DFT-r2SCAN run on Ga27As26N in No. 216 finished: modulus of elasticity in shear = 48 GPa, elastic modulus (E) = 119 GPa